First-principles data

Formula, Case, Method, Remark, Distance from the attacked Si to the leaving C [Å], Distance from the attacked Si to the molecule's Br [Å], Distance from the molecule's Br to the transferred H [Å], Distance from the leaving C to the transferred H [Å]
non-crystalline silicon oxycarbide containing 9 atom % C but no H (simulation cell Si₄₂C₁₀O₆₄), "reaction Si-C + HBr → Si-Br + H-C of one molecule with one Si-C bond, at one 1.88 Å bond picked for a low transition state, with the attacked Si bonded to 2 O and 2 C, and the leaving C to 4 Si at angles of 87°, 109° and 139° to the bond, in the product", r²SCAN+rVV10, the glass is a bond-switching model, 2.85, 2.35, 2.18, 1.08